Calculated properties

Compound; Space group; System; Method; Remark; Result
monoclinic Tl3ClBr2; C2/m; I incorporated on the Cl sublattice, 1-in-5 replacement; HSE; -; substitution energy 0.6 eV
rhombohedral ordered CuCNSe0.25S0.75; R3m; -; GGA-PBEsol; -; formation energy 0.2 eV per atom
Hf2RhZn; -; thin (110)-oriented layer, t ≈ 9 Å, outermost Rh atoms replaced with Au; HSE; -; density of states within about 0.2 eV of the Fermi level 0.756 states/eV per atom
tetragonal IrCo8(0 0 1); I4/mmm; t_film = 3.5 Å; HSE; doubtful: the cells may be in different spin or electronic states, so their differences needn't come from the stated change; magnetic moment 2.0 μB per atom
full-Heusler Co2FeAl; -; Li incorporated on the Fe sublattice, 1-in-8 replacement; HSE; doubtful; substitution energy 1.7 eV
MoRh3Zn2; P4/mmm; (101) surface, 5.4 Å film; r2SCAN+SOC; -; surface energy 2.2 J/m²
orthorhombic InFeGa; Cmcm; -; r²SCAN; -; "density of states within about 0.4 eV of the Fermi level 0.619 states/eV per atom; spin polarisation near the Fermi level -30.53 %; largest spin moment on one atom 2.133 μB"
SnBiSbTe4; P2/m; sheet, 1 layer; r2SCAN+rVV10; doubtful; hole mass (harmonic mean over directions) 0.172 m_e
orthorhombic ZrBr2Cl; Amm2; neutral vacancy on the Br sublattice (site 2 of 3), 32 atoms/cell; rev-vdW-DF2; -; density of states within about 0.4 eV of the Fermi level 0.682 states/eV per atom
tetragonal NbAu2(0 0 1); I4/mmm; t_film = 6.0 Å; GGA-PBEsol; -; work function 4.6 eV
hexagonal Mg3PtPd2Ga3(10-10); P-62m; t_film = 18.0 Å; TM; doubtful: it includes the strain energy of another functional's geometry; surface energy 1.5 J/m²
cubic Hg2Zn2OF6; Fd-3m; neutral Ar interstitial, 44 atoms/cell; DD-RSH-CAM; -; "calculated widest gap near the Fermi level 4.321 eV; calculated gap between filled and empty levels 4.321 eV"
orthorhombic ordered Ga0.5Al0.5Sb; C222; neutral vacancy on the Sb sublattice (site 1 of 2), supercell size: 24 atoms, reference: pure elements; r²SCAN; -; formation energy 3.5 eV
LaTi7Ni4; Cm; close pair; r²SCAN; -; "density of states within about 0.4 eV of the Fermi level 1.160 states/eV per atom; interaction energy of the pair (negative for attraction) -0.866 eV"
Rb2PdF6; Fm-3m; (111) surface, 9.9 Å film; HSE; -; surface energy 0.1 J/m²
matlockite-type calcium hydride chloride; -; Br incorporated on the Cl sublattice, 1-in-16 replacement; r2SCAN+D3(BJ)-ATM; -; "calculated widest gap near the Fermi level 4.272 eV; calculated gap between filled and empty levels 4.272 eV"
tetragonal LaYCd6; P4/mmm; -; HSE12; -; "elastic constant C33 80.36 GPa; elastic constant C44 37.49 GPa; Poisson's ratio (Hill average) 0.291; longitudinal speed of sound in a polycrystal 3.521 km/s; transverse speed of sound in a polycrystal 1.911 km/s; elastic Debye temperature 219.7 K"
trigonal Zr2Pd4ZnAl(10-10); P-3m1; t_film = 11.1 Å; LDA; -; work function 4.2 eV
YAl3O6; -; thin (100)-oriented layer, approximately 10 Å thick, indexed in the ordered unit cell, with In on the outermost Al sites; r²SCAN; doubtful: the cells may differ in a second way, such as a distortion that only some of them made, so their differences needn't come from the stated change; electron affinity 2.9 eV
ZrTa2Pt2Se10; P-3m1; neutral Se vacancy (site 5 of 5), 45-atom cell, from the pure elements; LDA; doubtful: it includes the strain energy of another functional's geometry; formation energy 2.2 eV
Sr8Cu7Pd; Amm2; close pair; CHGNet 0.3.0 (machine-learned potential); -; interaction energy of the pair (negative for attraction) 0.066 eV
rhombohedral YRhAl4Ge2; R-3m; -; HSE; -; density of states within about 0.4 eV of the Fermi level 0.204 states/eV per atom
chalcopyrite cadmium tin arsenide; I-42d; Cu incorporated on the Cd sublattice, 1-in-8 replacement; HSE; doubtful: it includes the strain energy of another functional's geometry; substitution energy 1.1 eV
TiMo4S8Se2; -; W incorporated on the Mo sublattice (site 2 of 4) in a sheet, 1-in-8 replacement; HSE; doubtful; ionization energy 6.0 eV